Computed values

crystal; space group; system; theory; remark; result
R-niobium(V) oxide; -; uniaxial [001] strain of +2.4%; vdW-DF3-opt1; doubtful; directionally averaged hole effective mass (harmonic mean) 1.964 m_e
Pb5HgS3Te3; P3m1; -; DFT (r2SCAN); -; "directionally averaged hole effective mass (harmonic mean) 0.515 m_e; median optical transition energy E_med 2.531 eV"
ScCa₂TaO₆; Fm3̄m; -; DFT-PBEsol; doubtful; directionally averaged hole effective mass (harmonic mean) 1.251 m_e
Sr₂MoO₅; I4mm; -; TPSS; doubtful; directionally averaged hole effective mass (harmonic mean) 4.627 m_e
LiZrCoSi; F4̄3m; at the lattice parameters of LiZrIrSi; DFT-PBEsol; -; "directionally averaged hole effective mass (harmonic mean) 1.297 m_e; isotropic shear modulus μ (Hill approximation) 56.79 GPa; polycrystalline Young's modulus (Hill) 140.4 GPa; single-crystal elastic constant C11 160.2 GPa; single-crystal elastic constant C12 53.12 GPa"
C₄H₆N₆Se₃; C2/c; -; r2SCAN+rVV10; -; directionally averaged hole effective mass (harmonic mean) 1.997 m_e
Ti₂RuNiP₂; I4̄2d; -; BLYP; -; directionally averaged hole effective mass (harmonic mean) 0.670 m_e
Li₆PO₅I; F4̄3m; under biaxial strain of +2% in the (001) plane; MS0; doubtful; directionally averaged hole effective mass (harmonic mean) 3.160 m_e
layered hexagonal MgMoN₂; -; +1% uniaxial deformation along [112̄0], cell otherwise fixed; DFT (LDA); -; "directionally averaged hole effective mass (harmonic mean) 0.392 m_e; strain energy 1.581 meV/atom; uniaxial stress (+ tensile, − compressive) 5.780 GPa"
C₁₆H₁₁BrO; P2₁/c; 0.5 GPa; rVV10; -; directionally averaged hole effective mass (harmonic mean) 3.806 m_e
KTlO; C2/m; uniaxial [100] strain of +0.8%; GLLB-SC; -; directionally averaged hole effective mass (harmonic mean) 1.814 m_e
ScIn₂YN₄; Pmm2; -; DFT (r2SCAN); -; directionally averaged hole effective mass (harmonic mean) 1.296 m_e